DFT results

formula  symmetry  system  theory  remark  equilibrium activation energy of diffusion by vacancies, from its most stable site [eV]
Al  #225  Ti impurity  RPBE on r2SCAN geometries  the same calculation in r2SCAN missed its lab check on differences between solutes  1.93
Ta  Im-3m  dissolved Y  RPBE on r2SCAN geometries  the same calculation in r2SCAN missed its lab check on differences between solutes; may not be converged with the cell's size; this route is in doubt  2.86
Zr  #194  Sb impurity  r²SCAN  this method missed its lab check on differences between solutes  3.10
Cu  #225  Cd impurity  optB86b-vdW on r2SCAN geometries  the same calculation in r2SCAN missed its lab check on differences between solutes  1.64
Os  P63/mmc  dissolved Zn  PBEsol on r2SCAN geometries  the same calculation in r2SCAN missed its lab check on differences between solutes  6.09
Hf  #194  Si impurity  r²SCAN  this method missed its lab check on differences between solutes  3.43